## B13C2 [R-3m]
r2SCAN results
cell volume per atom: 7 Å³/atom

## Zn2GeSe4 [I-42m]
r2SCAN results
cell volume per atom: 25 Å³/atom